crystal & space group & system & functional & remark & result \\
\hline
tetragonal RuPtNi₂Al₄ & P4mm & neutral Ru vacancy (V_Ru), 32-atom supercell, elemental reference states & MS0 & doubtful: it includes the strain energy of another functional's geometry & formation energy 2.3 eV \\
LaRhAl5 & P4/mmm & - & DFT-HSE06 & - & density of states within about 0.4 eV of the Fermi level 0.230 states/eV per atom \\
CsMnF4 & P4/n & neutral Mn vacancy, 24-atom cell, from the pure elements & DFT-PBEsol & doubtful: the cell, or its vacuum, may be too small for this result & formation energy 6.6 eV \\
MoVS2Se2 & Pm & neutral Se vacancy (site 3 of 4), 24-atom cell, from the pure elements & rVV10 & - & formation energy 1.6 eV \\
tetragonal Sr₂IrCoSi₂ & P4̄m2 & substitutional Fe on the Ir site (Fe_Ir), substituted fraction x = 1/4 & DFT-r2SCAN & - & substitution energy 1.9 eV \\
orthorhombic Ta₃Al & Cmcm & - & DFT-PBEsol & - & volume 17 Å³ per atom \\
tetragonal Al₂SbBi & I4̄2d & (110) surface plane, 4.4 Å thick layer & DFT-HSE06 & - & calculated band gap 1.8 eV \\
cubic Mg₇TiH₁₆ & Fm3̄m & neutral Ti-on-Mg antisite defect (Ti_Mg) (site 2 of 2), 24-atom supercell, elemental reference states & DFT-HSE06 & doubtful: it includes the strain energy of another functional's geometry & formation energy -1.4 eV \\
chalcopyrite AGSe & - & substitutional Te on the Se site (Te_Se), substituted fraction x = 1/16 & PET-OMAD-S (machine-learned potential) & - & substitution energy 0.5 eV \\
TaV5C4 & C2/m & - & WC & - & density of states within about 0.2 eV of the Fermi level 0.585 states/eV per atom \\
tetragonal MgCu₆Si₂ & P4/mmm & neutral Mg vacancy (V_Mg), 36-atom supercell, elemental reference states & MACE-MPA-0 (machine-learned potential) & - & formation energy 1.6 eV \\
hexagonal WRu₅ & P6̄2m & (101̄0) surface plane, 12.2 Å thick layer & DFT-PBEsol & - & surface energy 3.6 J/m² \\
rhombohedral Sc₄AgZnGa₂ & R3̄m & substitutional La on the Sc site (La_Sc) (8-fold site), substituted fraction x = 1/16 & DFT-r2SCAN & - & density of states within about 0.4 eV of the Fermi level 0.676 states/eV per atom \\
tetragonal TiTaSb & I4/mmm & - & DFT (LDA) & - & density of states within about 0.2 eV of the Fermi level 0.657 states/eV per atom \\
tetragonal CaSc₂Pd₂ & P4/mbm & - & PET-MAD-S 1.6 (machine-learned potential) & without LO-TO splitting & highest zone-center phonon frequency 234 cm⁻¹ \\
orthorhombic Ni₃P (trinickel phosphide) & Cmcm & (001) surface plane, 13.1 Å thick layer & HISS & - & density of states within about 0.2 eV of the Fermi level 0.339 states/eV per atom \\
Ga5AlN4As2 & Cm & neutral Ga vacancy (site 3 of 5), 36-atom cell, from the pure elements & DFT-r2SCAN & - & formation energy 3.2 eV \\
SrInAlGe2 & P3m1 & (11-20) surface, 6.5 Å film & DFT-HSE06 & - & ionization potential 4.0 eV \\
Cu2ZrTe3 & C2/m & (001) surface, 7.1 Å film & DFT-r2SCAN & - & mean distance to the nearest neighbour 2.571 Å; distance between the film's outermost nuclei 5.452 Å; shortest distance between two atoms 2.535 Å \\
HfGa2-type TiAl₂ & - & substitutional Sb on the Ti site (Sb_Ti), substituted fraction x = 1/8 & MS-PBEl & doubtful: it includes the strain energy of another functional's geometry & substitution energy 2.3 eV \\
tetragonal SrGaAlS₄ & P4/nbm & - & PET-OMat-S (machine-learned potential) & - & bulk modulus 34 GPa \\
Hf4IrAs & P4/mcc & - & PET-OMat-S (machine-learned potential) & - & bulk modulus 132 GPa \\
tetragonal Y₂MnNi₄P₃ & P4̄m2 & neutral P vacancy (V_P) (4-fold site), 40-atom supercell, elemental reference states & DFT-r2SCAN & - & formation energy 4.0 eV \\
monoclinic K₂IrO₄ & C2/m & (001) surface plane, 5.8 Å thick layer & DFT-PBEsol & - & density of states within about 0.2 eV of the Fermi level 0.607 states/eV per atom; spin polarisation near the Fermi level 95.51 %; largest spin moment on one atom 0.358 μB \\
tetragonal MgVGe & P4/nmm & neutral native Ge interstitial (Geᵢ), supercell size: 24 atoms & DFT (LDA) & - & density of states within about 0.4 eV of the Fermi level 0.403 states/eV per atom \\
monoclinic Ba₄GeTeI₂ & P2/m & neutral Ba vacancy (V_Ba) (next to 2 Ge, 3 I and 1 Te), supercell size: 32 atoms & vdW-DF-cx & - & net spin moment of the cell 2 μB; largest spin moment on one atom 0.229 μB \\
monoclinic Nb₄Ru₅Ni & C2/m & (100) surface plane, 13.4 Å thick layer & SG4 & - & work function 3.6 eV \\
trigonal VMo₂CrN₄ & P3m1 & - & r2SCAN+rVV10 & - & calculated band gap 0.0 eV \\
tetragonal Zr₂Ir₂NiCuAl₂ & P4̄m2 & - & DFT-r2SCAN & - & formation energy -0.7 eV per atom \\
tetragonal Sr₂Rh₃AgSb₄ & P4̄m2 & substitutional Ru on the Rh site (Ru_Rh) (4-fold site), Ru doping level: 8.33% & DFT-HSE06 & - & density of states within about 0.4 eV of the Fermi level 0.396 states/eV per atom \\
IrNi7 & Fm-3m & - & rev-vdW-DF2 & - & density of states within about 0.4 eV of the Fermi level 1.622 states/eV per atom; spin polarisation near the Fermi level -40.43 %; largest spin moment on one atom 0.792 μB \\
tetragonal CaCo₄Sn₆ & I4̄2m & (001) surface plane, 9.3 Å thick layer & DFT-PBEsol & - & density of states within about 0.2 eV of the Fermi level 0.470 states/eV per atom \\